Simulation summary

We ran r2SCAN meta-GGA on Cu₂Ga₂Se₃S(11-1) surface [C2] (GaSe₂-terminated, with Cu beneath and, on the other side, CuGaSeS-terminated, with Cu beneath) and found that its surface energy γ̄ (mean of top and bottom surfaces) is 0.44 J/m^2 and its mean tensile surface stress τ (in-plane average) is 0.5 N/m.